transition-state theory on HSE06-D3(BJ)//r2SCAN+rVV10 gives the ligand transfer F* + Al(CH3)3 → CH3* + AlF(CH3)2, which hands CH3 to a top Al atom (originally bonded to 5 F) on α-AlF3 (11-20) (1.39 nm² cell) (remark: r2SCAN+rVV10 missed its lab check on barriers; a higher saddle may lie on the way; the products lie above the transition state) a log10 k (k in s⁻¹) at 150 °C, starting from the adsorbed state of 10.1, a log10 k (k in s⁻¹) at 250 °C, starting from the adsorbed state of 10.7 and a log10 k (k in s⁻¹) at 350 °C, starting from the adsorbed state of 11.1.
RPBE + transition-state theory with r2SCAN vibrations gives a native silicon interstitial (Si_i) in zirconium disilicide (Cmcm, no. 63) (remark: the same calculation in r2SCAN missed its lab check on diffusion in compounds) a base-10 logarithm of the b-axis defect diffusivity in cm²/s at 300 °C of -10.8.
HSE06 on r2SCAN geometries predicts that a Zn atom (neighbours O at 1.90, 1.96 and 1.99 Å; H at 1.63 Å; nearest metal Ga at 2.95 Å; 1.63 Å from the defect) at an O vacancy holding one H (charge +1; as H on metal; the missing O was bonded to 3 In and 1 Zn; nearest metals Zn at 1.8 Å, In at 2.2 Å, In at 2.3 Å, In at 2.5 Å and Zn at 3.0 Å) in amorphous InGaZnO4 (remark: such values missed their lab check; a learned potential made the glass) has a ⁶⁷Zn quadrupole coupling constant (C_Q) of -14.8 MHz and an EFG asymmetry parameter η of 0.56.
rev-vdW-DF2 predicts that the reaction Ru(MeCp)2* → Ru(MeCp)* + (MeCp)* on Ru(0001) (remark: this method puts whole depositions too far uphill) has an energy change of the surface reaction, each species adsorbed on its own of -2.25 eV.